Calculations on a Pb-for-Ta substitution (PbTa) in anti-CdI2-type Ta2C (1/18 substitution) with GGA-PBEsol yield a mean density of states in a window of roughly ±0.4 eV centred on EF of 0.303 states/eV per atom.
Calculations on a Cl-for-Sb substitution (ClSb) in zinc-blende AlSb (1/16 substitution) with PET-OMat-S (machine-learned potential) yield a substitution energy E_sub of 0.55 eV.
With GGA-PBEsol, we obtain for Ti8Ta2Al4C5Cl [Cm] (distant pair) a mean density of states in a window of roughly ±0.4 eV centred on EF of 0.423 states/eV per atom.
With HSE, we obtain for the (1 1 0) face of Sr3Cu2In4 [C2/m] (thickness t = 12.9 Å) (remark: doubtful: the cells may differ in a second way, such as a distortion that only some of them made, so their differences needn't come from the stated change) a work function of 3.30 eV.
With r²SCAN, we obtain for Ba2SrCaTe4 [P2/m] a density ρ of 4.801 g/cc, an average distance from each atom to its closest neighbor of 3.349 Å, a mean nearest-neighbour (NN) distance of strontium for a coordination number of 6 of 3.349 Å and a mean nearest-neighbour (NN) distance of calcium for a coordination number of 6 of 3.293 Å.
Calculations on ZrCoZn [P-62m] with HSE (remark: doubtful: it includes the strain energy of another functional's geometry) yield a ΔEf of -0.08 eV per atom.
Calculations on a neutral Se-on-Cu antisite in CuMn2Se4 [Fd-3m] (28-atom cell) with r²SCAN yield a mean density of states in a window of roughly ±0.4 eV centred on EF of 0.349 states/eV per atom, a spin polarisation near the Fermi level of 89.18 %, a net spin magnetisation per cell of 29 μ_B and a largest on-site spin moment of 3.931 μ_B.
Calculations on a Te-for-Bi substitution (TeBi) in RbKAuBi [Ama2] (1/8 substitution) with r²SCAN+D4 (remark: doubtful: it includes the strain energy of another functional's geometry) yield a substitution energy E_sub of -0.46 eV.
Calculations on a 2D sheet of ZrSnS2Se2 [Pmn2_1] (number of layers: 1) with MS-B86bl yield an EA of 5.81 eV.
With HSE, we obtain for La3RhNi2Sn3 [P-62m] a mean density of states in a window of roughly ±0.2 eV centred on EF of 0.293 states/eV per atom.
With HSE, we obtain for the (11-20) surface of BaSrPdGa [R3m] (4.4 Å film) a calculated bandgap energy of 0.00 eV.
With sX-LDA, we obtain for the (1 0 0) face of Ba2HfS2Se2 [I4/mmm] (thickness t = 12.3 Å) a calculated minimum direct band gap of 1.302 eV.
With HSE, we obtain for Mo substituting for Zn in zinc-blende ZnS [F-43m] (1 in 16) a unit-cell parameter a of 5.434 Å, an average distance from the dopant site to its 4 nearest neighbors of 2.366 Å and a volume change per atom of 0.467 %.
Calculations on the (10-10) face of Ba2Al [P-62m] (thickness t = 7.6 Å) with MACE-MPA-0 (machine-learned potential) yield a surface energy γ of 0.33 J m-2.
Calculations on a Ge-for-In substitution (GeIn) (6-fold site) in In2BiSe4 [Imma] (1/8 substitution) with r²SCAN+rVV10+SOC yield a mean density of states in a window of roughly ±0.4 eV centred on EF of 0.254 states/eV per atom.
With GGA-PBEsol, we obtain for BaIrPtGa2 [P4/nmm] a mean density of states in a window of roughly ±0.2 eV centred on EF of 0.438 states/eV per atom.